DFT results

MS1 run on orthorhombic InSbS3 in Cmc21 (remark: doubtful: it includes the strain energy of another functional's geometry) finished: ΔH_f = -0.35 eV/atom
r2SCAN run on hexagonal Al3In2IrSc3 in P-62m finished: ΔH_f = -0.72 eV/atom
PET-OMat-S (machine-learned potential) run on cubic IrPtTiMg in F-43m finished: ΔH_f = -0.77 eV/atom
r2SCAN run on Sc6Ir3NiPd2 in Cmmm finished: ΔH_f = -0.96 eV/atom
PBEsol run on hexagonal Al3ZnY2 in P63/mmc finished: ΔH_f = -0.49 eV/atom
r2SCAN run on tetragonal ZnRhHf4 in P4/mmm finished: ΔH_f = -0.43 eV/atom
HSE06 run on hexagonal SrSb in P63/mmc (remark: doubtful: it includes the strain energy of another functional's geometry) finished: ΔH_f = -1.05 eV/atom
HSE06 run on hexagonal PdMgO3 in P6322 (remark: doubtful: it includes the strain energy of another functional's geometry) finished: ΔH_f = -1.16 eV/atom
r2SCAN-L run on trigonal Al3GaSc2P6 in P31m finished: ΔH_f = -0.76 eV/atom
PET-OMat-S (machine-learned potential) run on HfZrAu8 in P4/m finished: ΔH_f = -0.44 eV/atom
HSE06 run on orthorhombic InGaSb2Te6 in Imm2 finished: ΔH_f = -0.08 eV/atom
r2SCAN run on trigonal Th2As2Se in P-3m1 finished: ΔH_f = -1.47 eV/atom
PBEsol run on BaAuSi2P3 in P21/m finished: ΔH_f = -0.50 eV/atom
HSE06 run on CaInN in P4/nmm (remark: doubtful: it includes the strain energy of another functional's geometry) finished: ΔH_f = -0.53 eV/atom
MACE-MPA-0 (machine-learned potential) run on rhombohedral OsYH6 in R-3m (remark: doubtful: it relaxed to a cell whose proportions differ from the given one's by over 8%) finished: ΔH_f = -0.25 eV/atom
HSE06 run on Zr3Li3Cu2 in P-62m finished: ΔH_f = 0.19 eV/atom
LDA run on orthorhombic RuV2TiN2 in Imm2 (remark: doubtful: it includes the strain energy of another functional's geometry) finished: ΔH_f = -1.02 eV/atom
r2SCAN run on hexagonal Zn3AgLa2 in P-6m2 finished: ΔH_f = -0.35 eV/atom
AM05 run on RhNiCuSi in F-43m finished: ΔH_f = -0.49 eV/atom
PET-OMAD-S (machine-learned potential) run on trigonal Al3GaB2P6 in P3m1 finished: ΔH_f = -0.28 eV/atom
r2SCAN run on Ag2Pd2AuSn in P1 finished: ΔH_f = -0.21 eV/atom
WC run on triclinic CdAgKSeS in P-1 (remark: doubtful: it relaxed to a cell whose proportions differ from the given one's by over 8%) finished: ΔH_f = -0.68 eV/atom
HSE06 run on tetragonal Rh2Pt in I4/mmm (remark: doubtful: it includes the strain energy of another functional's geometry) finished: ΔH_f = -0.02 eV/atom
MS2 run on trigonal Zn6SeS5 in P31m (remark: doubtful: it includes the strain energy of another functional's geometry) finished: ΔH_f = -0.76 eV/atom